When Hf substituting for Sc in ScGa2AlO6 in R3 (1 in 4) is calculated with DFT-PBE, the length of lattice vector a is 5.127 Å, the c lattice constant is 13.67 Å, the average distance from the dopant site to its 6 nearest neighbors is 2.104 Å and the relative change in mean atomic volume is 2.155 %. In the lab, GdB6 (Pm-3m) shows a = 4.108 Å (cubic, CsCl type). We ran DFT-PBEsol on GdB$_{6}$ in Pm-3m, No. 221 and found that its length of lattice vector a is 4.089 Å. We ran PBE+D3(BJ) on PtPdS$_{4}$ in P2/m, No. 10 and found that its length of lattice vector a is 4.541 Å, its unit-cell parameter b is 3.579 Å, its c lattice constant is 6.212 Å, its mass density is 7.067 g/cm^3, its mean nearest-neighbour distance is 2.391 Å and its conventional-cell β is 90.14 degrees. In experiments on TiN (Fm-3m), a = 4.241 Å (NaCl type, 298 K, 50.0 at.% N) and the density is 5.4 g/cm³ (cubic (fcc)). When rock-salt TiN in Fm-3m is calculated with DFT-PBE, the length of lattice vector a is 4.249 Å, the mass density is 5.356 g/cm^3, the mean nearest-neighbour distance is 2.125 Å and the mean Ti–neighbor distance (6 nearest neighbors) is 2.125 Å. We ran DFT-PBEsol on AgInPt$_{3}$O$_{8}$ in R3m, No. 160 and found that its length of lattice vector a is 6.181 Å and its c lattice constant is 14.99 Å. We ran DFT-PBE on Hg substituting for In in YScInN3 in Imm2 (under -1% of biaxial strain in the (100) plane, 1 in 5) and found that its length of lattice vector a is 3.311 Å, its unit-cell parameter b is 3.383 Å, its c lattice constant is 14.03 Å, its average distance from the dopant site to its 6 nearest neighbors is 2.484 Å and its relative change in mean atomic volume is 0.587 %. In the lab, NiO (R-3m) shows a = 4.18 Å (NaCl type, rhombohedrally distorted). We ran DFT-PBEsol on NiO in R-3m, No. 166 and found that its length of lattice vector a is 2.923 Å and its c lattice constant is 7.089 Å. We ran DFT (r2SCAN) on In$_{6}$SbAs$_{2}$P$_{3}$ in P31m, No. 157 and found that its length of lattice vector a is 7.426 Å, its c lattice constant is 7.060 Å, its mass density is 5.189 g/cm^3, its mean nearest-neighbour distance is 2.601 Å and its shortest interatomic distance is 2.568 Å. When a tungsten atom occupying a molybdenum lattice site (site 2 of 2) in Hf$_{2}$Nb$_{2}$Mo$_{2}$C$_{5}$ in Cm, No. 8 (with 16.7% tungsten) is calculated with DFT-PBEsol, the length of lattice vector a is 5.507 Å, the unit-cell parameter b is 9.320 Å, the c lattice constant is 5.498 Å, the average distance from the dopant site to its 5 nearest neighbors is 2.161 Å and the relative change in mean atomic volume is -0.005 %. We ran DFT (r2SCAN) on a cadmium atom occupying a magnesium lattice site (next to 3 S and 1 Se) in Mg$_{2}$SSe in R3m, No. 160 (1 out of 14) and found that its length of lattice vector a is 4.107 Å, its c lattice constant is 20.14 Å, its average distance from the dopant site to its 4 nearest neighbors is 2.595 Å and its relative change in mean atomic volume is 0.767 %. We ran DFT (LDA) on W$_{2}$MoGeSi$_{5}$ in Fmm2, No. 42 and found that its length of lattice vector a is 4.524 Å, its unit-cell parameter b is 13.59 Å and its c lattice constant is 7.832 Å. We ran DFT-PBE on an yttrium atom occupying a zirconium lattice site in HfZrO$_{4}$ in Pban, No. 50 (1 out of 4) and found that its length of lattice vector a is 5.161 Å, its unit-cell parameter b is 5.248 Å, its c lattice constant is 5.149 Å, its average distance from the dopant site to its 4 nearest neighbors is 2.291 Å and its relative change in mean atomic volume is 2.071 %.